Computed values

crystal	symmetry	case	functional	remark	result
NiCo₂GeSi₂	No. 99	same cell size and shape as RuCo₂GeSi₂	HISS	-	DOS near EF (about ±0.2 eV) 0.184 states/eV per atom; near-EF spin polarization 30.40 %; max. atomic spin moment ms 1.212 Bohr magnetons
B₂CTe	No. 122	-	HSE06	doubtful: it includes the strain energy of another functional's geometry	formation enthalpy 0.46 eV per atom